Computed values

## BiSb₃Te₆ (space group Cm, #8), sheet, 1L
PBE+D3(BJ) results
ionization energy: 5.0 eV

## aluminum nitride (AlN), (101̄0) surface, 10.9 Å thick layer
DFT-PBEsol results
ionization energy: 5.7 eV
lab value: AlN (P63mc): ionisation energy = 9.5 eV (air-exposed epitaxial film, unchanged after sputter and anneal, synchrotron ARUPS)

## 2H-tungsten ditelluride (space group P6₃/mmc, #194), sheet, 2-layer stack
DFT (LDA) results
ionization energy: 4.8 eV

## 2H-tin disulfide (space group P3̄m1, #164), sheet, 1L
PBE+D3(BJ) results
ionization energy: 6.7 eV
lab value: SnS2 (P-3m1): ionisation energy = 6.54 eV